Simulation summary

formula & symmetry & case & method & remark & result \\
\hline
osmium & P6_3/mmc, No. 194 & vacancy-mediated vanadium diffusion, on Os's site, paired with a vacancy of Os & PBEsol on r²SCAN geometries & the same calculation in r2SCAN missed its lab check on differences between solutes & E_a for diffusion, equilibrium c_v 6.66 eV; activation energy of diffusion at a fixed vacancy concentration 3.18 eV \\
the reaction OC(O)CCO* → CC(O)O* + CO* on Ir(100) & - & - & optB88-vdW//rev-vdW-DF2 & the same calculation in rev-vdW-DF2 missed its lab check & barrier height from the adsorbed reactant to the transition state 0.45 eV \\